{"formula": "α-cristobalite SiO2(101) with a single-silanol density of 4.9 nm⁻²", "case": "band of the symmetric Si-C stretch of CH3 bonded to Si (mixed with the symmetric Si-O stretch of O bonded to two Si; one mode per cell) at the reacting site before the step O-SiMe3* + [AlMe2(OiPr)]2 → O-Al2Me3(OiPr)2* + SiMe4 (earlier: SiMe3(NMe2) binds at O-H and loses NMe2 as HNMe2), A_cell = 1.6 nm²", "xc": "PBEsol", "remark": "such values missed their lab check in r2SCAN+rVV10; less sure, as it couples to atoms that were held", "harmonic vibrational wavenumber ν̃ [cm^-1]": 586}